Calculated properties

| Compound | Symmetry | Case | Functional | Remark | Result |
|---|---|---|---|---|---|
| CoTi2 | Fd-3m, No. 227 | - | PBEsol | - | formation enthalpy -0.3 eV/atom |
| As4Mg11Se5 | I-4m2, No. 119 | - | r2SCAN | - | elastic shear modulus 24 GPa; Young's modulus E 62 GPa |
| In6Ni12TaTe12 | P-1, No. 2 | - | r2SCAN+rVV10 | - | mass density 8.18 g/cm³; decomposition energy ΔEd (compound minus competing phases) 67 meV atom⁻¹; cohesive energy of the solid 3.88 eV/atom; total DOS at the Fermi energy 0.70 per eV per atom |
| ordered Cs0.5Rb0.5BaHfTaO6 | Pmma, No. 51 | - | r2SCAN | - | mean surface energy of the equilibrium morphology 0.26 J m-2; surface area fraction of the dominant form on the equilibrium crystal shape 80 %; Wulff shape flatness 8.06; elongation ratio of the Wulff shape 1.02; ECS sphericity 0.49 |
| NNd3S3 | Pnma, No. 62 | (100) face | r2SCAN | 4f levels left out | valence band maximum below the vacuum level 5.0 eV |
| ordered ZnSe0.25S0.75 | P3m1, No. 156 | - | r2SCAN+rVV10 | - | mass density 4.51 g/cm³; decomposition energy ΔEd (compound minus competing phases) 12 meV atom⁻¹; cohesive energy of the solid 3.26 eV/atom |
| lead pyroarsenate | Imma, No. 74 | - | HSE06 | - | calculated bandgap 2.1 eV |
| CN4Zr5 | R-3m, No. 166 | (01-12) face | PBEsol | - | surface formation energy 2.1 J m-2 |